## monoclinic NaCaTi3NbV2Co6Sb8 [Pm, no. 6]
r²SCAN results
volume: 19.1 Å³/atom

## orthorhombic KSiAsTe [Pca21, no. 29]
r²SCAN results
volume: 31.4 Å³/atom

## hexagonal Mg2TiO3 [P63/mmc, no. 194]
r²SCAN results
volume: 9.3 Å³/atom

## CdZnS2 [P-4m2]
r²SCAN results
volume: 22.3 Å³/atom